DFT results

r2SCAN gives a N2O2TiY2(0001) slab (R3m) (remark: may be polar) a surface energy per unit area of 1.41 J m-2.
r2SCAN predicts that SnGeSi2 (P21/m) has a ΔHf of 0.03 eV per atom.
r2SCAN predicts that dimanganese phosphide (Mn2P) (P4/nmm) has a bulk modulus K of 123 GPa.
r²SCAN+rVV10 predicts that a Cl3CuSn(11-20) slab (R-3c) (remark: perhaps lowered by a distortion) has a surface energy per unit area of 0.19 J m-2.
r2SCAN gives N2O2Sc3Ti (P4/mmm) an atomic volume of 10.7 Å^3/atom.
r2SCAN gives Sr2Zn2TiN4 (P-1) a net magnetization of 0.00 μB per atom.
HSE06 predicts that NaBaAlWO6 (P42/mmc) has a calculated direct gap Eg^dir of 3.88 eV.
r2SCAN predicts that LiNa2Nb2O6 (C2/m) has an atomic volume of 12.0 Å^3/atom.